First-principles data

- ordered Ta<sub>1.25</sub>Nb<sub>0.75</sub>N<sub>3</sub> in Pm: DFT-r2SCAN volumetric mass density 11.20 g cm⁻³, avg. NN distance r<sub>NN</sub> 2.124 Å, a 8.156 Å, unit-cell parameter b 2.987 Å, c lattice constant 8.225 Å, conventional unit-cell parameter β 91.73 degrees